Compound	System	Theory	Remark	Result
S on Si's site near the interface of pseudomorphic Si0.75Ge0.25 on Si(001)	2.1 Å into the Si0.75Ge0.25 from interface 1, at a site bonded to 4 Si	HSE06 hybrid DFT	one site in one model; this method missed its lab check	A_iso(29Si) of the atom with the highest spin population, q = +1 -187.7 MHz
interstitial O near the interface of SiO2 on Si(111)	0.7 Å into the Si from interface 2, bonded to 2 Si at charge 0, bonded to 2 Si at charge -2	HSE06 hybrid DFT	one site in one model; its rebonding leaves an atom further out short of a bond; its depth differs with its charge; this method missed its lab check	A_iso(29Si) of the atom with the highest spin population, q = -1 -220.6 MHz